Ba3SrO4 (Pm-3m) by GGA-PBEsol (remark: doubtful: the cell and its end members may not have kept one structure) → ΔH_mix relative to BaO (Fm-3m) and SrO (Fm-3m) 31.95 meV atom⁻¹